Calculated properties

Compound & Symmetry & System & experiment & Method & Remark & Result \\
\hline
GaSiO$_{3}$ & P$\bar{3}$1m, #162 & - & - & AM05 & - & direction-averaged hole mass m$_{h}$ (harmonic mean) 0.589 m0 \\
A15 Nb$_{3}$Ge & Pm$\bar{3}$n, #223 & under uniaxial strain of -1.5% in the [110] direction & - & HSE06 & - & DOS near E$_{F}$ (about ±0.2 eV) 0.874 states/eV per atom; longitudinal stress in uniaxial tension (+) or compression (−) -2.095 GPa \\
MgLaZn$_{2}$Ga & I$\bar{4}$m2, #119 & - & - & PBEsol & - & bulk elastic modulus 67 GPa \\
orthorhombic LaScO3 & Pnma & -1.2% uniaxial strain along [010] & - & PET-MAD-S 1.6 (machine-learned potential) & - & total energy per atom referenced to zero strain 1.296 meV per atom; longitudinal stress in uniaxial tension (+) or compression (−) -2.580 GPa \\
HgCu$_{4}$ & I4/m, #87 & under uniaxial strain of -2% in the [110] direction & - & r2SCAN & - & softest optical mode frequency at q = 0 (negative if unstable) 103.7 cm-1 \\
Sr$_{3}$Ag$_{2}$Cd$_{2}$P$_{4}$ & P$\bar{3}$m1, #164 & - & - & rMS-RPBEl & - & computed min. direct gap 0.197 eV \\
MnBeZn2O4 & I-42m & -0.8% uniaxial strain along [110] & - & PBEsol+DMFT & - & largest paramagnetic-state d-shell local moment at long times 4.817 Bohr magnetons; largest instantaneous d-shell magnetic moment 4.836 Bohr magnetons \\
CoAlSi & P2$_{1}$/m, #11 & - & - & PBEsol & without LO-TO splitting & maximum zone-center phonon frequency (no LO-TO splitting) 459 cm-1 \\
TaNbGe$_{3}$As & Cm, #8 & - & - & r2SCAN & - & DOS near E$_{F}$ (about ±0.2 eV) 0.523 states/eV per atom \\
YAu2Ge2 & I4/mmm & at 9 GPa & - & PBEsol & - & DOS near E$_{F}$ (about ±0.2 eV) 0.222 states/eV per atom \\
Au$_{2}$Ni$_{3}$Sn$_{2}$ & R$\bar{3}$m, #166 & - & - & LDA & - & V/N 15.1 Å³ per atom \\
Sr$_{3}$SbBr$_{3}$ & Pm$\bar{3}$m, #221 & - & - & r2SCAN & - & crystallographic density D$_{x}$ 3.892 g/cm^3; mean nearest-neighbour distance 3.217 Å; a 6.434 Å; average distance from the Sb site to its 6 nearest neighbors 3.217 Å \\
hexagonal diamond Si & P63/mmc & +1% biaxial strain in the (11-20) plane & unstrained Si (Fd-3m): smallest direct gap = 3.5 eV (approximate value) & r2SCAN & - & computed min. direct gap 1.309 eV \\
Rh$_{3}$In$_{4}$ & R$\bar{3}$m, #166 & - & - & HISS & - & DOS near E$_{F}$ (about ±0.2 eV) 0.364 states/eV per atom \\
InSnSe$_{3}$ & P$\bar{3}$1m, #162 & - & - & rVV10 & without LO-TO splitting & maximum zone-center phonon frequency (no LO-TO splitting) 216 cm-1 \\
CsH$_{2}$I & Pmmn, #59 & (001)-plane biaxial strain: +2.4%, cell clamped out of plane & - & HSE06 & - & computed VBM–CBM gap 5.41 eV \\
LiAgAl$_{2}$Se$_{4}$ & I$\bar{4}$, #82 & - & - & HSE06 & - & V/N 24.0 Å³ per atom \\
B4 MgSe & - & -0.75% isotropic strain within the (11$\bar{2}$0) plane & unstrained MgSe (phase not stated): refractive index = 2.42 (at 589 nm); unstrained MgSe (rock-salt, Fm-3m): electronic permittivity = 5.95 & PBEsol & - & softest optical mode frequency at q = 0 (negative if unstable) 53.28 cm-1; direction-averaged optical dielectric constant 4.757; polarization-averaged long-wavelength refractive index 2.181 \\
Mn$_{3}$Ni & Pm$\bar{3}$m, #221 & - & - & PBEsol & doubtful & formation enthalpy -0.01 eV per atom \\
Ba$_{3}$SnS$_{4}$ & Pmm2, #25 & at 6 GPa & - & PBEsol & without LO-TO splitting & maximum zone-center phonon frequency (no LO-TO splitting) 283 cm-1 \\
rock-salt ZnO & - & under uniaxial strain of +1% in the [001] direction & unstrained ZnO (rock salt, Fm-3m): density = 6.91 g/cm³ & HSE06 & - & crystallographic density D$_{x}$ 6.903 g/cm^3; mean nearest-neighbour distance 2.129 Å; smallest first-neighbour distance of zinc 2.129 Å; longest Zn–neighbour distance in the first coordination sphere 2.159 Å; average Poisson strain -0.363 % \\
GaAlN2 & R-3m & +2.4% uniaxial strain along [11-20] & - & r2SCAN & - & total energy per atom referenced to zero strain 7.247 meV per atom; longitudinal stress in uniaxial tension (+) or compression (−) 10.64 GPa \\
PdAuAgIn$_{2}$ & P3m1, #156 & - & - & MACE-MPA-0 (machine-learned potential) & - & V/N 21.1 Å³ per atom \\
SrBa3S4 & P4/mmm & - & - & PET-OMAD-S (machine-learned potential) & - & softest optical mode frequency at q = 0 (negative if unstable) 43.90 cm-1 \\